When VSiW (I4mm) is calculated with SevenNet-l3i5 (machine-learned potential), the elastic stiffness constant C44 is 61.15 GPa, the ν (Hill average) is 0.382, the polycrystalline longitudinal elastic wave velocity v_l is 5.420 km/s, the aggregate shear-wave velocity V_S is 2.369 km/s and the Debye temperature Θ_D from the average sound velocity is 331.4 K.

When NaAgTe (F-43m) is calculated with GGA-PBEsol, the elastic stiffness constant C44 is 15.42 GPa, the ν (Hill average) is 0.338, the polycrystalline longitudinal elastic wave velocity v_l is 3.182 km/s, the aggregate shear-wave velocity V_S is 1.573 km/s and the Debye temperature Θ_D from the average sound velocity is 177.2 K.

When Y2ZnGeN4 (I-4) is calculated with PET-OMAD-S (machine-learned potential), the elastic stiffness constant C44 is 50.38 GPa, the ν (Hill average) is 0.415, the polycrystalline longitudinal elastic wave velocity v_l is 5.603 km/s, the aggregate shear-wave velocity V_S is 2.138 km/s and the Debye temperature Θ_D from the average sound velocity is 297.3 K.

When NaAgZnS2 (P3m1) is calculated with PET-OMat-S (machine-learned potential) (remark: doubtful: the cell is unstable against strain in DFT), the elastic stiffness constant C44 is 7.37 GPa, the ν (Hill average) is 0.358, the polycrystalline longitudinal elastic wave velocity v_l is 3.236 km/s, the aggregate shear-wave velocity V_S is 1.523 km/s and the Debye temperature Θ_D from the average sound velocity is 185.6 K.

We ran MACE-MPA-0 (machine-learned potential) on Hf2Au3Rh (P4mm) and found that its elastic stiffness constant C44 is 67.75 GPa and its ν (Hill average) is 0.360.

When BaAlSnH (P3m1) is calculated with PET-OMat-S+D3(BJ) (machine-learned potential), the elastic stiffness constant C44 is 38.19 GPa, the ν (Hill average) is 0.181, the polycrystalline longitudinal elastic wave velocity v_l is 4.164 km/s, the aggregate shear-wave velocity V_S is 2.599 km/s and the Debye temperature Θ_D from the average sound velocity is 296.9 K.

We ran PET-MAD-S 1.6 (machine-learned potential) on SrCdSi (P6_3/mmc) and found that its elastic stiffness constant C44 is 33.28 GPa, its ν (Hill average) is 0.195, its polycrystalline longitudinal elastic wave velocity v_l is 4.551 km/s, its aggregate shear-wave velocity V_S is 2.801 km/s and its Debye temperature Θ_D from the average sound velocity is 308.8 K.

We ran SevenNet-0 (machine-learned potential) on Sn3Si5 (I-42m) and found that its elastic stiffness constant C44 is 26.05 GPa, its ν (Hill average) is 0.338, its estimated Vickers hardness (empirical correlation) is 3.310 GPa, its polycrystalline longitudinal elastic wave velocity v_l is 4.689 km/s, its aggregate shear-wave velocity V_S is 2.322 km/s and its Debye temperature Θ_D from the average sound velocity is 264.1 K.

We ran WC on ZrAuAl (F-43m) and found that its elastic stiffness constant C44 is 65.40 GPa, its ν (Hill average) is 0.305, its polycrystalline longitudinal elastic wave velocity v_l is 4.901 km/s, its aggregate shear-wave velocity V_S is 2.594 km/s and its Debye temperature Θ_D from the average sound velocity is 315.6 K.

We ran PET-OMat-S+D3(BJ) (machine-learned potential) on SrCdAsI (R-3m) and found that its elastic stiffness constant C44 is 8.96 GPa and its ν (Hill average) is 0.266.

When ordered Cd0.5Mg0.5S0.5Se0.5 (P-4m2) is calculated with PET-MAD-S 1.6 (machine-learned potential), the elastic stiffness constant C44 is 26.45 GPa, the ν (Hill average) is 0.351, the polycrystalline longitudinal elastic wave velocity v_l is 4.387 km/s, the aggregate shear-wave velocity V_S is 2.101 km/s and the Debye temperature Θ_D from the average sound velocity is 238.6 K.

We ran PET-OMat-S (machine-learned potential) on ordered GeS0.4Se0.4Te0.2 (R3m) and found that its elastic stiffness constant C44 is 27.13 GPa, its ν (Hill average) is 0.259, its polycrystalline longitudinal elastic wave velocity v_l is 3.527 km/s, its aggregate shear-wave velocity V_S is 2.010 km/s and its Debye temperature Θ_D from the average sound velocity is 231.7 K.

We ran PET-OMat-S (machine-learned potential) on Mn2N (P6_3/mmc) and found that its elastic stiffness constant C44 is 162.2 GPa, its ν (Hill average) is 0.270, its polycrystalline longitudinal elastic wave velocity v_l is 8.758 km/s, its aggregate shear-wave velocity V_S is 4.914 km/s and its Debye temperature Θ_D from the average sound velocity is 789.6 K.

When ordered In0.2Ga0.8P0.8Sb0.2 (R3m) is calculated with PET-MAD-S 1.6 (machine-learned potential), the elastic stiffness constant C44 is 32.85 GPa, the ν (Hill average) is 0.263, the estimated Vickers hardness (empirical correlation) is 5.791 GPa, the polycrystalline longitudinal elastic wave velocity v_l is 5.073 km/s, the aggregate shear-wave velocity V_S is 2.876 km/s and the Debye temperature Θ_D from the average sound velocity is 335.3 K.

We ran HSE on YScPd2 (Fm-3m) and found that its elastic stiffness constant C44 is 22.25 GPa, its ν (Hill average) is 0.375, its polycrystalline longitudinal elastic wave velocity v_l is 4.380 km/s, its aggregate shear-wave velocity V_S is 1.959 km/s and its Debye temperature Θ_D from the average sound velocity is 243.1 K.

When YZr2N3 (P-3m1) is calculated with PET-OMat-S (machine-learned potential), the elastic stiffness constant C44 is 154.9 GPa, the ν (Hill average) is 0.222, the polycrystalline longitudinal elastic wave velocity v_l is 7.596 km/s, the aggregate shear-wave velocity V_S is 4.542 km/s and the Debye temperature Θ_D from the average sound velocity is 639.1 K.

We ran PET-OMAD-S (machine-learned potential) on HfV2In4 (I4/mmm) (remark: doubtful: the cell is unstable against strain in DFT) and found that its elastic stiffness constant C44 is 49.97 GPa and its ν (Hill average) is 0.318.

When ordered Mg0.5Cd0.25Zn0.25O (R-3m) is calculated with PET-OMat-S (machine-learned potential), the elastic stiffness constant C44 is 61.85 GPa, the ν (Hill average) is 0.291, the polycrystalline longitudinal elastic wave velocity v_l is 6.561 km/s, the aggregate shear-wave velocity V_S is 3.562 km/s and the Debye temperature Θ_D from the average sound velocity is 536.0 K.

When Pb4PtS4Se (R-3m) is calculated with GGA-PBEsol, the elastic stiffness constant C44 is 43.30 GPa, the ν (Hill average) is 0.405, the polycrystalline longitudinal elastic wave velocity v_l is 3.219 km/s, the aggregate shear-wave velocity V_S is 1.285 km/s and the Debye temperature Θ_D from the average sound velocity is 151.2 K.

When Zr4Pt2CN (P-3m1) is calculated with PET-OMat-S (machine-learned potential), the elastic stiffness constant C44 is 66.32 GPa, the ν (Hill average) is 0.364, the polycrystalline longitudinal elastic wave velocity v_l is 4.824 km/s, the aggregate shear-wave velocity V_S is 2.231 km/s and the Debye temperature Θ_D from the average sound velocity is 295.9 K.

We ran PET-OMat-S+D3(BJ) (machine-learned potential) on SrGaAlTe4 (P4/nbm) and found that its elastic stiffness constant C44 is 18.51 GPa, its ν (Hill average) is 0.245, its polycrystalline longitudinal elastic wave velocity v_l is 3.100 km/s, its aggregate shear-wave velocity V_S is 1.801 km/s and its Debye temperature Θ_D from the average sound velocity is 187.8 K.

When SrZn2GaSi (I4mm) is calculated with MACE-MPA-0 (machine-learned potential), the elastic stiffness constant C44 is 44.00 GPa, the ν (Hill average) is 0.230, the polycrystalline longitudinal elastic wave velocity v_l is 4.411 km/s, the aggregate shear-wave velocity V_S is 2.614 km/s and the Debye temperature Θ_D from the average sound velocity is 316.9 K.

When SrPdCl6 (R-3m) is calculated with GGA-PBEsol, the elastic stiffness constant C44 is 14.95 GPa.

We ran vdW-DF-C09 on CoAl2 (Fm-3m) and found that its elastic stiffness constant C44 is 46.22 GPa, its ν (Hill average) is 0.316, its polycrystalline longitudinal elastic wave velocity v_l is 6.737 km/s, its aggregate shear-wave velocity V_S is 3.496 km/s and its Debye temperature Θ_D from the average sound velocity is 473.3 K.